DFT results

According to DFT (r2SCAN), a (100)-oriented surface of BaMgZn₂ in Pnma has a γ_surf of 0.63 J m⁻².

At the DFT (r2SCAN) level, a (100)-oriented surface of L21 Ag₂InPr shows a γ_surf of 1.12 J m⁻².

At the r²SCAN+rVV10 level, a (10-11)-oriented surface of Rb₃Se₂Te in P-62m shows a γ_surf of 0.27 J m⁻².

At the DFT (r2SCAN) level, the (101) surface of LaIr2Ge2 in P4/nmm shows a γ_surf of 1.41 J m⁻².

At the DFT (r2SCAN) level, a (01-12)-oriented surface of Co₈CuHf₃ in R3m shows a γ_surf of 2.52 J m⁻².

At the DFT (r2SCAN) level, a (100)-oriented surface of LaLi₂Nb₂O₇ in I4/mmm shows a γ_surf of 1.05 J m⁻².

According to DFT (r2SCAN), a (331)-oriented surface of LiMgPdSn-type AlCoFeTi (NM calculation) (remark: may be polar) has a γ_surf of 3.27 J m⁻².

At the DFT (r2SCAN) level, a (001)-oriented surface of Bi₃S₆Sc in P2₁/m shows a γ_surf of 0.31 J m⁻².

At the DFT (r2SCAN) level, a (10-11)-oriented surface of C₂GaHf₄ in P6₃/mmc shows a γ_surf of 2.15 J m⁻².

At the DFT (r2SCAN) level, a (111)-oriented surface of S₃Sc₄ in I-43d shows a γ_surf of 1.21 J m⁻².

At the DFT (r2SCAN) level, a (211)-oriented surface of Al₂CTi₆ in Fm-3m shows a γ_surf of 2.12 J m⁻².

At the r²SCAN+rVV10 level, a (110)-oriented surface of Cu₂HgSeSiTe₃ in Cm shows a γ_surf of 0.49 J m⁻².

According to r²SCAN+rVV10, a (133)-oriented surface of Mo₅Nb in Cmmm has a γ_surf of 3.42 J m⁻².

At the r²SCAN+rVV10 level, the (102) surface of Zn3BeTe4 in I-42m shows a γ_surf of 0.47 J m⁻².

According to DFT (r2SCAN), a (31-2)-oriented surface of Cr₅S₂Se₆ in C2/m has a γ_surf of 0.55 J m⁻².

According to DFT (r2SCAN), a (110)-oriented surface of Ga₄Sb₂SeSn in I-4 (remark: may be polar) has a γ_surf of 0.57 J m⁻².

According to DFT (r2SCAN), the (11-1) surface of BaW2O6 in C2/m has a γ_surf of 0.50 J m⁻².

According to r²SCAN+rVV10, a (102)-oriented surface of CdGe₂P₄Zn in I-4 has a γ_surf of 0.96 J m⁻².

At the DFT (r2SCAN) level, a (101)-oriented surface of O₉V₃Y in P2₁/m shows a γ_surf of 0.44 J m⁻².

At the DFT (r2SCAN) level, a (110)-oriented surface of AlBaGaO₄ in C2 shows a γ_surf of 1.21 J m⁻².

At the DFT (r2SCAN) level, a (11-1)-oriented surface of Ag₂SSiTe₃Zn in Cm shows a γ_surf of 0.26 J m⁻².

At the DFT (r2SCAN) level, a (100)-oriented surface of CdO₆Pb₂Te in C2/c (remark: may be polar) shows a γ_surf of 1.16 J m⁻².

At the DFT (r2SCAN) level, a (103)-oriented surface of BV₂ in I4/m shows a γ_surf of 3.59 J m⁻².

According to r²SCAN+rVV10, a (10-11)-oriented surface of Mg₂Sb₂Sr in P-3m1 has a γ_surf of 0.55 J m⁻².

At the DFT (r2SCAN) level, a (001)-oriented surface of BPd₃ in Pnma shows a γ_surf of 1.48 J m⁻².

According to DFT (r2SCAN), a (0001)-oriented surface of AlCoFe in P3m1 has a γ_surf of 2.33 J m⁻².

According to DFT (r2SCAN), a (102)-oriented surface of MnMoTa₄ in P4/mmm (NM calculation) has a γ_surf of 2.98 J m⁻².

According to DFT (r2SCAN), a (101)-oriented surface of BaP₂Sn₂ in P4₂mc has a γ_surf of 0.54 J m⁻².

At the DFT (r2SCAN) level, the (110) surface of Rb2KAlF6 in Fm-3m shows a γ_surf of 0.43 J m⁻².

According to r²SCAN+rVV10, a (100)-oriented surface of Cu₂GeSeTe₂ in Cmc2₁ has a γ_surf of 0.36 J m⁻².

According to DFT (r2SCAN), a (100)-oriented surface of AlO₈RbTi₃ in Cm has a γ_surf of 0.60 J m⁻².

According to r²SCAN+rVV10, a (001)-oriented surface of Cl₃INb in Immm has a γ_surf of 0.13 J m⁻².